According to r2SCAN+rVV10, monoclinic (P21/c) ZrO2 with Y on 6.25% of the cation sites and compensating vacancies on 1.56% of the O sites, with the dopants filling adjacent cation planes in turn, normal to the polar phase's c axis (stress-free, Zr30Y2O63 cell) has an effective coordination number around Y of 5.9, a mean bond length at Y sites of 2.214 angstrom, an effective coordination number around Zr of 6.7, a mean bond length at Zr sites of 2.143 angstrom, an effective coordination number around O of 3.4 and a mean bond length at O sites of 2.147 angstrom.